Calculated properties

Mo3Te5 (P-1); r2SCAN+rVV10 (remark: the magnetic order is undecided); largest atomic moment 0.09 μB; magnetisation 0.00 T; size of the spin polarisation at Fermi level 21 %; lead of parallel spins over the best other order 1 meV per magnetic atom
Ge2SiP4 (P-42m); r2SCAN+rVV10; theoretical band gap 0.00 eV
Y2BeSi2 (Amm2); r2SCAN; formation energy -0.76 eV per atom
yttrium metaborate (YB3O6) (C2); r2SCAN+rVV10; volume 11.1 Å³ per atom
Cs3MnI6 (P21/c); r2SCAN+U+rVV10; density 4.28 g/cm³; energy above competing phases 100 meV/atom
Fe2Ru3Si (P-3m1); r2SCAN; shear modulus 134 GPa; Young's modulus 343 GPa
Cu3HfO5 (C2/m); r2SCAN; volume 11.0 Å³ per atom
AlV8N9 (P63/mmc); r2SCAN; volume 8.4 Å³ per atom
Fe2NbSb (P3m1); r2SCAN+rVV10; density 8.53 g/cm³; energy above competing phases 58 meV/atom; cohesive energy 5.00 eV/atom; states at Fermi level 0.18 per eV per atom
Th2BTe (R-3m); r2SCAN+rVV10; formation energy -0.86 eV per atom
La2Ge2VN5 (P212121); r2SCAN; formation energy -1.04 eV per atom
Cu2NiCl6 (C2/m), (100) facet; r2SCAN+U; surface energy 0.07 J/m²
ReMnGe2 (P21); r2SCAN; largest atomic moment 3.44 μB; lead of parallel spins over the best other order -53 meV per magnetic atom
ZrTi2Nb (P-3m1); r2SCAN; density 6.09 g/cm³; energy above competing phases 81 meV/atom; cohesive energy 5.29 eV/atom; states at Fermi level 1.00 per eV per atom
CrCo3Ga8 (P4/mmm); r2SCAN; theoretical band gap 0.00 eV
CuAuSe (Pbcm); r2SCAN+rVV10; magnetic moment 0.00 μB per atom